Relaxed structures from a DFT study of Mo on Al's site at the 1/2⟨110⟩ 60° dislocation in Al (Fm-3m)

They can include metastable forms and reference structures, such as a clean host or a free molecule. Learned potentials proposed many of the starting structures, and made any amorphous part.

The defect in the dipole's cell (Al629Mo), relaxed in PBEsol with the first 423 atoms held:
630
Lattice="43.3893 0 -0.7098 1.2841 27.7781 0.7352 0 0 8.5178" pbc="T T T"
Al 25.912 0.876 -0.267
Al 20.826 1.059 -0.305
Al 42.283 10.453 -0.291
Al 39.009 12.646 -0.262
Al 30.989 0.85 -0.162
Al 27.617 3.15 -0.191
Al 22.583 3.271 -0.233
Al 24.313 5.518 -0.17
Al 40.767 8.048 -0.192
Al 37.442 10.248 -0.186
Al 36.067 0.99 -0.058
Al 32.639 3.179 -0.118
Al 37.671 3.33 -0.068
Al 29.294 5.449 -0.14
Al 34.268 5.519 -0.109
Al 39.254 5.678 -0.104
Al 35.867 7.873 -0.133
Al 41.154 1.187 -0.003
Al 42.734 3.523 -0.03
Al 2.209 8.272 0.344
Al 3.698 10.674 0.251
Al 0.896 5.864 0.652
Al 35.736 26.431 0.666
Al 2.873 1.386 0.794
Al 4.491 3.717 0.83
Al 39.265 24.295 0.781
Al 44.328 24.488 0.819
Al 40.845 26.63 0.753
Al 41.233 19.77 0.943
Al 42.745 22.14 0.854
Al 8.019 1.49 0.991
Al 42.991 15.171 1.014
Al 39.718 17.365 1.043
Al 23.372 0.953 1.127
Al 18.273 1.177 1.109
Al 13.153 1.408 1.09
Al 9.747 3.768 1.118
Al 6.125 5.994 1.135
Al 41.42 12.756 1.096
Al 28.449 0.841 1.194
Al 25.104 3.194 1.203
Al 20.053 3.373 1.179
Al 14.944 3.61 1.175
Al 21.814 5.596 1.242
Al 43.195 8.152 1.166
Al 39.868 10.345 1.187
Al 33.527 0.907 1.316
Al 30.129 3.143 1.265
Al 35.153 3.246 1.332
Al 26.805 5.466 1.262
Al 31.78 5.468 1.298
Al 36.758 5.592 1.316
Al 16.768 5.804 1.251
Al 41.759 5.77 1.322
Al 11.492 6.012 1.274
Al 18.676 8.045 1.302
Al 38.322 7.954 1.264
Al 13.914 8.303 1.338
Al 38.609 1.086 1.392
Al 40.196 3.424 1.367
Al 9.278 8.399 1.398
Al 15.6 10.571 1.396
Al 10.841 10.766 1.463
Al 12.485 13.056 1.479
Al 14.131 15.335 1.505
Al 9.285 15.421 1.545
Al 15.8 17.611 1.541
Al 2.543 26.828 1.519
Al 4.59 8.361 1.597
Al 6.091 10.733 1.584
Al 7.673 13.087 1.55
Al 4.438 15.35 1.617
Al 1.169 17.57 1.647
Al 6.042 17.709 1.586
Al 10.927 17.733 1.557
Al 2.744 19.945 1.594
Al 12.593 20.028 1.586
Al 7.667 20.05 1.58
Al 4.342 22.299 1.57
Al 14.298 22.302 1.631
Al 9.317 22.37 1.6
Al 5.97 24.639 1.578
Al 7.621 26.969 1.622
Al 2.851 12.971 1.67
Al 16.026 24.549 1.694
Al 10.992 24.67 1.651
Al 12.698 26.944 1.728
Al 1.298 10.569 1.763
Al 17.784 26.762 1.766
Al 1.9 3.621 2.147
Al 38.295 26.529 2.14
Al 0.314 1.288 2.159
Al 3.465 5.945 2.217
Al 36.709 24.197 2.152
Al 41.802 24.394 2.223
Al 43.389 26.731 2.198
Al 5.437 1.463 2.298
Al 43.678 19.864 2.326
Al 40.24 22.048 2.268
Al 7.12 3.751 2.441
Al 43.83 12.869 2.449
Al 42.132 17.473 2.403
Al 20.826 1.059 2.534
Al 15.714 1.298 2.523
Al 10.59 1.477 2.476
Al 42.283 10.453 2.548
Al 40.58 15.061 2.495
Al 25.912 0.876 2.572
Al 27.617 3.15 2.649
Al 22.583 3.271 2.606
Al 17.508 3.488 2.596
Al 12.357 3.721 2.583
Al 40.767 8.048 2.648
Al 39.009 12.646 2.577
Al 30.989 0.85 2.677
Al 32.639 3.179 2.722
Al 29.294 5.449 2.7
Al 24.312 5.518 2.669
Al 34.268 5.519 2.73
Al 19.304 5.694 2.663
Al 39.254 5.678 2.736
Al 14.176 5.92 2.684
Al 8.78 6.023 2.666
Al 35.867 7.873 2.706
Al 16.274 8.166 2.736
Al 37.442 10.248 2.653
Al 36.067 0.99 2.781
Al 41.154 1.187 2.837
Al 37.671 3.33 2.771
Al 42.734 3.523 2.809
Al 11.592 8.408 2.785
Al 17.988 10.436 2.791
Al 13.221 10.698 2.846
Al 6.946 8.365 2.88
Al 8.466 10.761 2.934
Al 14.886 12.964 2.875
Al 10.078 13.096 2.929
Al 16.541 15.235 2.907
Al 11.711 15.399 2.942
Al 5.264 13.044 3.023
Al 6.861 15.402 2.995
Al 3.602 17.651 3.031
Al 8.484 17.739 2.988
Al 13.367 17.689 2.969
Al 5.204 20.01 3.003
Al 15.051 19.967 3.008
Al 10.131 20.057 3.002
Al 1.852 22.226 2.984
Al 6.83 22.35 3.002
Al 11.806 22.353 3.037
Al 3.457 24.572 2.968
Al 8.481 24.676 3.034
Al 5.082 26.911 2.983
Al 3.698 10.674 3.091
Al 2.017 15.271 3.087
Al 16.796 22.224 3.058
Al 18.557 24.448 3.121
Al 13.506 24.626 3.097
Al 10.161 26.978 3.105
Al 2.209 8.272 3.184
Al 20.337 26.644 3.191
Al 15.237 26.868 3.173
Al 0.896 5.864 3.491
Al 35.736 26.431 3.505
Al 2.873 1.386 3.633
Al 39.265 24.295 3.62
Al 40.845 26.63 3.592
Al 4.491 3.717 3.669
Al 42.745 22.14 3.694
Al 44.328 24.488 3.658
Al 8.019 1.49 3.83
Al 41.233 19.77 3.782
Al 18.273 1.177 3.948
Al 13.153 1.408 3.929
Al 41.42 12.756 3.935
Al 42.991 15.171 3.853
Al 39.718 17.365 3.882
Al 28.449 0.841 4.033
Al 23.372 0.953 3.966
Al 25.104 3.194 4.042
Al 20.053 3.373 4.018
Al 14.944 3.61 4.014
Al 9.747 3.768 3.958
Al 6.125 5.994 3.974
Al 43.195 8.152 4.005
Al 39.868 10.345 4.027
Al 30.129 3.143 4.105
Al 26.805 5.466 4.102
Al 31.78 5.468 4.137
Al 21.814 5.596 4.082
Al 16.768 5.804 4.09
Al 11.492 6.012 4.114
Al 18.676 8.045 4.142
Al 38.322 7.954 4.104
Al 33.527 0.907 4.155
Al 38.609 1.086 4.231
Al 35.153 3.246 4.171
Al 40.196 3.424 4.206
Al 36.758 5.592 4.155
Al 41.759 5.77 4.161
Al 13.914 8.303 4.177
Al 9.278 8.399 4.238
Al 15.6 10.571 4.235
Al 10.841 10.766 4.302
Al 12.485 13.056 4.318
Al 14.131 15.335 4.344
Al 4.59 8.361 4.436
Al 6.091 10.733 4.423
Al 7.673 13.087 4.389
Al 9.285 15.421 4.384
Al 15.8 17.611 4.38
Al 6.042 17.709 4.425
Al 10.927 17.733 4.397
Al 2.744 19.945 4.433
Al 12.593 20.028 4.425
Al 7.667 20.05 4.419
Al 4.342 22.299 4.409
Al 9.317 22.37 4.44
Al 5.97 24.639 4.417
Al 2.543 26.828 4.358
Al 2.851 12.971 4.509
Al 4.438 15.35 4.456
Al 1.169 17.57 4.487
Al 14.298 22.302 4.47
Al 16.026 24.549 4.533
Al 10.992 24.67 4.49
Al 7.621 26.969 4.461
Al 1.298 10.569 4.602
Al 17.784 26.762 4.605
Al 12.698 26.944 4.567
Al 0.314 1.288 4.998
Al 1.9 3.621 4.986
Al 36.709 24.197 4.991
Al 38.295 26.529 4.98
Al 43.389 26.731 5.037
Al 5.437 1.463 5.137
Al 3.465 5.945 5.056
Al 40.24 22.048 5.107
Al 41.802 24.394 5.062
Al 42.132 17.473 5.243
Al 43.678 19.864 5.165
Al 10.59 1.477 5.316
Al 7.12 3.751 5.281
Al 43.83 12.869 5.289
Al 40.58 15.061 5.334
Al 25.912 0.876 5.411
Al 20.826 1.059 5.374
Al 15.714 1.298 5.362
Al 22.583 3.271 5.445
Al 17.508 3.488 5.436
Al 12.357 3.721 5.422
Al 42.283 10.453 5.387
Al 39.009 12.646 5.417
Al 30.989 0.85 5.516
Al 27.617 3.15 5.488
Al 29.294 5.449 5.539
Al 24.312 5.518 5.508
Al 19.304 5.694 5.502
Al 14.176 5.92 5.523
Al 8.78 6.023 5.506
Al 35.867 7.873 5.545
Al 40.767 8.048 5.487
Al 37.442 10.248 5.493
Al 36.067 0.99 5.62
Al 32.639 3.179 5.561
Al 37.671 3.33 5.61
Al 42.734 3.523 5.648
Al 34.268 5.519 5.57
Al 39.254 5.678 5.575
Al 16.274 8.166 5.576
Al 11.592 8.408 5.624
Al 17.988 10.436 5.63
Al 41.154 1.187 5.676
Al 6.946 8.365 5.72
Al 13.221 10.698 5.685
Al 14.886 12.964 5.714
Al 16.541 15.235 5.746
Al 8.466 10.761 5.773
Al 10.078 13.096 5.768
Al 6.861 15.402 5.835
Al 11.711 15.399 5.781
Al 8.484 17.739 5.827
Al 13.367 17.689 5.809
Al 5.204 20.01 5.842
Al 15.051 19.967 5.847
Al 10.131 20.057 5.841
Al 1.852 22.226 5.823
Al 6.83 22.35 5.841
Al 3.457 24.572 5.807
Al 5.082 26.911 5.823
Al 3.698 10.674 5.93
Al 5.264 13.044 5.863
Al 2.017 15.271 5.926
Al 3.602 17.651 5.871
Al 16.796 22.224 5.897
Al 11.806 22.353 5.877
Al 13.506 24.626 5.936
Al 8.481 24.676 5.873
Al 10.161 26.978 5.945
Al 2.209 8.272 6.023
Al 18.557 24.448 5.96
Al 20.337 26.644 6.031
Al 15.237 26.868 6.012
Al 0.896 5.864 6.33
Al 35.736 26.431 6.344
Al 40.845 26.63 6.432
Al 2.873 1.386 6.472
Al 4.491 3.717 6.508
Al 42.745 22.14 6.533
Al 39.265 24.295 6.459
Al 44.328 24.488 6.497
Al 41.233 19.77 6.622
Al 8.019 1.49 6.669
Al 42.991 15.171 6.692
Al 39.718 17.365 6.722
Al 23.372 0.953 6.806
Al 18.273 1.177 6.787
Al 13.153 1.408 6.769
Al 9.747 3.768 6.797
Al 6.125 5.994 6.814
Al 43.195 8.152 6.845
Al 41.42 12.756 6.775
Al 28.449 0.841 6.873
Al 30.129 3.143 6.944
Al 25.104 3.194 6.882
Al 20.053 3.373 6.858
Al 14.944 3.61 6.853
Al 26.805 5.466 6.941
Al 21.814 5.596 6.921
Al 16.768 5.804 6.929
Al 38.322 7.954 6.943
Al 39.868 10.345 6.866
Al 33.527 0.907 6.995
Al 35.153 3.246 7.01
Al 40.196 3.424 7.046
Al 31.78 5.468 6.976
Al 36.758 5.592 6.995
Al 41.759 5.77 7
Al 11.493 6.012 6.953
Al 18.676 8.045 6.981
Al 13.914 8.303 7.016
Al 38.609 1.086 7.071
Al 9.278 8.399 7.077
Al 15.6 10.571 7.074
Al 10.841 10.766 7.142
Al 7.673 13.087 7.228
Al 12.485 13.056 7.157
Al 14.131 15.335 7.183
Al 9.285 15.421 7.223
Al 15.8 17.611 7.219
Al 10.927 17.733 7.236
Al 4.342 22.299 7.248
Al 2.543 26.828 7.197
Al 4.59 8.361 7.275
Al 6.091 10.733 7.262
Al 2.851 12.971 7.348
Al 4.438 15.35 7.295
Al 1.169 17.57 7.326
Al 6.042 17.709 7.265
Al 2.744 19.945 7.273
Al 12.593 20.028 7.264
Al 7.667 20.05 7.258
Al 14.298 22.302 7.31
Al 9.317 22.37 7.279
Al 5.97 24.639 7.256
Al 10.992 24.67 7.33
Al 7.621 26.969 7.301
Al 1.298 10.569 7.442
Al 16.026 24.549 7.372
Al 17.784 26.762 7.445
Al 12.698 26.944 7.406
Al 0.314 1.288 7.838
Al 1.9 3.621 7.826
Al 36.709 24.197 7.831
Al 38.295 26.529 7.819
Al 3.465 5.945 7.895
Al 40.24 22.048 7.947
Al 41.802 24.394 7.901
Al 43.389 26.731 7.876
Al 5.437 1.463 7.977
Al 43.678 19.864 8.005
Al 7.12 3.751 8.12
Al 43.83 12.869 8.128
Al 42.132 17.473 8.082
Al 15.714 1.298 8.202
Al 10.59 1.477 8.155
Al 40.58 15.061 8.174
Al 17.508 3.488 8.275
Al 12.357 3.721 8.262
Al 19.304 5.694 8.341
Al 8.78 6.023 8.345
Al 14.176 5.92 8.362
Al 16.274 8.166 8.415
Al 11.592 8.408 8.464
Al 17.988 10.436 8.47
Al 13.221 10.698 8.524
Al 6.946 8.365 8.559
Al 8.466 10.761 8.613
Al 14.886 12.964 8.553
Al 10.078 13.096 8.607
Al 16.541 15.235 8.586
Al 11.711 15.399 8.621
Al 13.367 17.689 8.648
Al 3.457 24.572 8.647
Al 5.264 13.044 8.702
Al 6.861 15.402 8.674
Al 3.602 17.651 8.71
Al 8.484 17.739 8.667
Al 5.204 20.01 8.681
Al 15.051 19.967 8.687
Al 10.131 20.057 8.68
Al 1.852 22.226 8.663
Al 16.796 22.224 8.737
Al 6.83 22.35 8.681
Al 11.806 22.353 8.716
Al 8.481 24.676 8.713
Al 5.082 26.911 8.662
Al 2.017 15.271 8.766
Al 18.557 24.448 8.8
Al 13.506 24.626 8.776
Al 10.161 26.978 8.784
Al 20.337 26.644 8.87
Al 15.237 26.868 8.852
Al 34.192 12.452 -0.155
Al 26.023 7.795 -0.126
Al 30.943 7.767 -0.119
Al 21.111 7.944 -0.125
Al 27.688 10.117 -0.096
Al 32.57 10.105 -0.123
Al 22.818 10.221 -0.078
Al 29.336 12.429 -0.083
Al 30.994 14.687 -0.093
Al 24.492 12.501 -0.045
Al 26.168 14.832 -0.022
Al 29.352 19.338 0.051
Al 27.038 21.763 0.188
Al 32.452 21.811 0.321
Al 28.827 24.02 0.336
Al 23.652 24.224 0.281
Al 25.458 26.411 0.372
Al 30.576 26.319 0.471
Al 34.111 24.092 0.637
Al 37.71 21.954 0.808
Al 38.173 14.949 1.142
Al 36.397 19.546 1.117
Al 36.6 12.543 1.215
Al 34.912 17.14 1.214
Al 28.479 7.765 1.295
Al 33.406 7.806 1.298
Al 23.564 7.86 1.291
Al 25.255 10.141 1.328
Al 30.123 10.084 1.311
Al 35.01 10.161 1.271
Al 31.769 12.401 1.307
Al 28.539 14.772 1.341
Al 33.373 14.751 1.283
Al 30.14 17.031 1.343
Al 20.395 10.323 1.354
Al 26.91 12.466 1.355
Al 22.076 12.601 1.389
Al 17.279 12.84 1.432
Al 23.758 14.878 1.421
Al 25.442 17.129 1.407
Al 31.662 19.431 1.415
Al 18.946 15.116 1.465
Al 20.641 17.391 1.507
Al 27.05 19.347 1.466
Al 22.341 19.675 1.57
Al 17.504 19.879 1.587
Al 29.784 21.772 1.61
Al 24.384 21.925 1.631
Al 19.298 22.127 1.638
Al 26.243 24.092 1.715
Al 21.095 24.339 1.704
Al 28.016 26.341 1.821
Al 22.896 26.527 1.778
Al 31.463 24.055 1.858
Al 33.162 26.348 2.004
Al 35.137 21.869 2.089
Al 38.806 19.667 2.424
Al 37.316 17.248 2.539
Al 35.766 14.845 2.637
Al 26.019 7.793 2.714
Al 30.941 7.771 2.72
Al 21.111 7.943 2.715
Al 27.687 10.09 2.738
Al 32.565 10.105 2.718
Al 34.181 12.458 2.685
Al 30.928 14.733 2.747
Al 32.515 17.07 2.716
Al 34.021 19.445 2.703
Al 22.814 10.213 2.757
Al 29.33 12.405 2.751
Al 24.478 12.48 2.792
Al 19.674 12.715 2.831
Al 26.121 14.745 2.833
Al 27.792 17.036 2.767
Al 21.341 14.994 2.862
Al 23.038 17.268 2.901
Al 18.226 17.508 2.946
Al 29.36 19.436 2.919
Al 24.746 19.512 2.94
Al 19.943 19.775 3
Al 27.063 21.776 3.031
Al 21.829 22.023 3.051
Al 23.66 24.218 3.127
Al 32.476 21.821 3.157
Al 28.835 24.043 3.175
Al 25.458 26.412 3.211
Al 30.582 26.322 3.31
Al 34.114 24.097 3.478
Al 37.709 21.956 3.648
Al 38.175 14.949 3.982
Al 36.403 19.547 3.958
Al 28.479 7.768 4.139
Al 33.407 7.806 4.137
Al 23.562 7.856 4.132
Al 35.008 10.164 4.109
Al 31.751 12.418 4.145
Al 36.596 12.545 4.053
Al 33.345 14.766 4.116
Al 34.914 17.138 4.052
Al 25.248 10.133 4.17
Al 30.124 10.086 4.151
Al 20.393 10.319 4.194
Al 26.903 12.409 4.198
Al 22.072 12.593 4.234
Al 28.516 14.751 4.217
Al 30.115 17.072 4.215
Al 17.284 12.84 4.272
Al 23.72 14.855 4.26
Al 18.947 15.117 4.307
Al 25.439 17.098 4.275
Al 20.642 17.391 4.346
Al 27.055 19.349 4.336
Al 31.696 19.445 4.252
Al 22.366 19.665 4.402
Al 17.502 19.88 4.425
Al 29.81 21.801 4.454
Al 24.416 21.896 4.458
Al 19.301 22.125 4.477
Al 21.098 24.338 4.541
Al 26.245 24.092 4.557
Al 22.893 26.53 4.617
Al 31.479 24.061 4.699
Al 28.017 26.338 4.662
Al 33.168 26.353 4.846
Al 35.14 21.872 4.931
Al 38.805 19.665 5.266
Al 37.315 17.247 5.379
Al 34.178 12.461 5.522
Al 35.765 14.845 5.469
Al 32.519 17.069 5.55
Al 34.029 19.449 5.548
Al 26.019 7.792 5.554
Al 30.94 7.769 5.56
Al 21.111 7.943 5.553
Al 27.687 10.086 5.586
Al 32.567 10.104 5.553
Al 22.814 10.215 5.603
Al 29.332 12.402 5.595
Al 24.477 12.479 5.634
Al 26.119 14.743 5.639
Al 30.923 14.741 5.603
Al 19.675 12.715 5.673
Al 21.344 14.995 5.71
Al 27.773 17.05 5.735
Al 23.04 17.268 5.742
Al 29.36 19.43 5.705
Al 18.226 17.509 5.786
Al 24.738 19.523 5.81
Al 19.945 19.774 5.833
Al 27.066 21.772 5.87
Al 21.822 22.029 5.886
Al 32.455 21.805 6.002
Al 28.84 24.033 6.019
Al 23.659 24.221 5.956
Al 25.458 26.412 6.053
Al 30.583 26.322 6.15
Al 34.107 24.093 6.318
Al 37.711 21.955 6.489
Al 38.173 14.949 6.819
Al 36.404 19.546 6.801
Al 35.009 10.162 6.947
Al 36.599 12.544 6.892
Al 33.369 14.755 6.949
Al 34.916 17.139 6.891
Al 28.479 7.763 6.979
Al 33.406 7.806 6.976
Al 23.566 7.86 6.971
Al 25.255 10.139 7.014
Al 30.124 10.08 6.994
Al 20.395 10.323 7.034
Al 31.767 12.401 6.98
Al 26.911 12.462 7.04
Al 22.077 12.601 7.077
Al 17.28 12.839 7.111
Al 28.537 14.775 7.086
Al 23.758 14.877 7.101
Al 18.946 15.117 7.149
Al 30.13 17.044 7.077
Al 31.665 19.423 7.094
Al 25.433 17.142 7.154
Al 20.643 17.39 7.185
Al 27.04 19.362 7.212
Al 22.34 19.682 7.238
Al 17.504 19.879 7.265
Al 29.756 21.746 7.31
Al 24.381 21.93 7.291
Al 19.297 22.128 7.316
Al 26.249 24.086 7.394
Al 21.093 24.341 7.38
Al 31.454 24.045 7.533
Al 28.017 26.336 7.503
Al 22.895 26.528 7.456
Al 33.158 26.344 7.685
Al 35.129 21.866 7.769
Al 38.807 19.667 8.105
Al 37.316 17.249 8.217
Al 35.768 14.842 8.311
Al 32.523 17.05 8.392
Al 34.009 19.443 8.382
Al 19.676 12.719 8.511
Al 21.36 15.001 8.546
Mo 27.802 17.064 8.504
Al 23.042 17.289 8.582
Al 18.225 17.508 8.626
Al 24.687 19.588 8.645
Al 19.941 19.779 8.675
Al 21.813 22.033 8.729
